{"compound": "Hf4O4TeS3", "space_group": "#107", "method": "DFT (r2SCAN)", "mean electron mass [m_e]": 0.40}
{"compound": "CuBSi4N4", "space_group": "#215", "method": "DFT (PBEsol)", "remark": "doubtful: the gap is so narrow that the bands may be inverted", "mean electron mass [m_e]": 0.38}
{"compound": "NaSbS2", "space_group": "#12", "system": "-1.5% (001) biaxial strain", "method": "DFT (PBEsol)", "remark": "doubtful: the gap is so narrow that the bands may be inverted", "mean electron mass [m_e]": 0.08}
{"compound": "Cu4CdHgCl8", "space_group": "#38", "method": "DFT (r2SCAN)", "mean electron mass [m_e]": 0.31}
{"compound": "AgCdSbS4", "space_group": "P1", "method": "DFT (r2SCAN)", "mean electron mass [m_e]": 0.40}
{"compound": "TiSiO4", "space_group": "#88", "system": "[110] axis strained by +4.5%, remaining dimensions unchanged", "method": "DFT (r2SCAN)", "remark": "doubtful", "mean electron mass [m_e]": 3.93}
{"compound": "C27H22N2O", "space_group": "#2", "method": "DFT (LDA)", "mean electron mass [m_e]": 2.58}
{"compound": "SrPbF6", "space_group": "#148", "system": "with the lattice vectors of SrSnF6", "method": "GAM", "mean electron mass [m_e]": 1.04}
{"compound": "HgMgS2", "space_group": "#160", "method": "DFT (PBEsol)", "mean electron mass [m_e]": 0.10}
{"compound": "C14H12N2O4", "space_group": "#2", "system": "+1.6% (001) biaxial strain", "method": "r2SCAN+rVV10", "remark": "doubtful: the cell may not be fully relaxed", "mean electron mass [m_e]": 2.59}
{"compound": "MgCdS2", "space_group": "Amm2", "method": "DFT (r2SCAN)", "mean electron mass [m_e]": 0.25}
{"compound": "Ca4AsSe2Cl", "space_group": "#139", "method": "SCAN+rVV10", "remark": "doubtful", "mean electron mass [m_e]": 0.41}
{"compound": "In2Al2STe3", "space_group": "P3m1", "system": "-1% biaxial strain in the (0001) plane", "method": "r2SCAN+D3(BJ)", "mean electron mass [m_e]": 0.21}
{"compound": "CH3Cl", "space_group": "P21/c", "system": "at 4 GPa", "method": "DFT (LDA)", "mean electron mass [m_e]": 1.38}
{"compound": "orthorhombic Bi2Se3", "space_group": "#62", "system": "+0.75% shear, axes [010] and [001]", "method": "DFT (r2SCAN)", "mean electron mass [m_e]": 0.30, "lab value": "unstrained Bi2Se3 (R-3m): electron mass 0.16 m_e (density-of-states, from transport, extrapolated to band edge)"}
{"compound": "theta-Al2O3", "system": "+1.12% shear, axes [100] and [010]", "method": "hybrid DFT (HSE06)", "remark": "doubtful: the differences between the cells may be largely numerical noise or rounding", "mean electron mass [m_e]": 0.38}